{"compound": "hexagonal Sr₂NiCu", "space_group": "P6₃/mmc, no. 194", "system": "(101̄0)-oriented surface, 7.2 Å slab", "method": "r²SCAN", "mean NN distance [Å]": 2.665, "distance between the top and bottom atomic planes of the slab [Å]": 6.003, "shortest interatomic contact [Å]": 2.328}
{"compound": "triclinic ordered ReS₁.₅Se₀.₅", "space_group": "P1̄, no. 2", "system": "sheet, N = 2 layers", "method": "rev-vdW-DF2", "mean NN distance [Å]": 2.391, "distance between the outermost atomic planes [Å]": 9.717, "mean layer spacing [Å]": 6.175}
{"compound": "monoclinic MgPd₇Sb₂As₂", "space_group": "C2/m, no. 12", "system": "(001)-oriented surface, 15.0 Å slab", "method": "r²SCAN", "mean NN distance [Å]": 2.546, "distance between the top and bottom atomic planes of the slab [Å]": 12.96, "shortest interatomic contact [Å]": 2.413}
{"compound": "rhombohedral Pb₄SnS₂Se₃", "space_group": "R3̄m, no. 166", "system": "(112̄0)-oriented surface, 4.2 Å slab", "method": "r²SCAN", "mean NN distance [Å]": 2.733, "distance between the top and bottom atomic planes of the slab [Å]": 2.116, "shortest interatomic contact [Å]": 2.715}
{"compound": "orthorhombic GaAl₂As₂Sb", "space_group": "Imm2, no. 44", "system": "(010)-oriented surface, 12.4 Å slab", "method": "HSE", "mean NN distance [Å]": 2.487, "distance between the top and bottom atomic planes of the slab [Å]": 10.82, "shortest interatomic contact [Å]": 2.446}
{"compound": "SrCuSb", "space_group": "P63/mmc", "system": "(11-20) surface, 4.5 Å film", "method": "r²SCAN", "mean NN distance [Å]": 2.679, "distance between the top and bottom atomic planes of the slab [Å]": 2.501, "shortest interatomic contact [Å]": 2.498}
{"compound": "monoclinic MnNi₃Ga", "space_group": "C2/c, no. 15", "system": "(110)-oriented surface, 7.8 Å slab", "method": "GGA-PBEsol", "mean NN distance [Å]": 2.393, "distance between the top and bottom atomic planes of the slab [Å]": 6.945, "shortest interatomic contact [Å]": 2.251}
{"compound": "chalcopyrite ZnSiSb₂", "system": "(110)-oriented surface, 12.8 Å slab", "method": "r²SCAN", "mean NN distance [Å]": 2.580, "distance between the top and bottom atomic planes of the slab [Å]": 11.62, "shortest interatomic contact [Å]": 2.485}
{"compound": "hexagonal Au₃Ag₃Al₂", "space_group": "P6̄2m, no. 189", "system": "(101̄0)-oriented surface, 6.3 Å slab", "method": "GGA-PBEsol", "mean NN distance [Å]": 2.682, "distance between the top and bottom atomic planes of the slab [Å]": 4.806, "shortest interatomic contact [Å]": 2.592}
{"compound": "orthorhombic VNb₂TaO₈", "space_group": "Imm2, no. 44", "system": "(010)-oriented surface, 10.2 Å slab", "method": "r²SCAN", "remark": "not the ground state", "mean NN distance [Å]": 1.950, "distance between the top and bottom atomic planes of the slab [Å]": 9.383, "shortest interatomic contact [Å]": 1.843}
{"compound": "monoclinic Ti₆C₃O₂", "space_group": "C2/m, no. 12", "system": "(110)-oriented surface, 8.7 Å slab", "method": "r²SCAN", "mean NN distance [Å]": 2.028, "distance between the top and bottom atomic planes of the slab [Å]": 7.652, "shortest interatomic contact [Å]": 1.944}
{"compound": "Y2TeSe", "space_group": "P63/mmc", "system": "(11-20) surface, 6.1 Å film", "method": "GGA-PBEsol", "mean NN distance [Å]": 2.787, "distance between the top and bottom atomic planes of the slab [Å]": 4.481, "shortest interatomic contact [Å]": 2.680}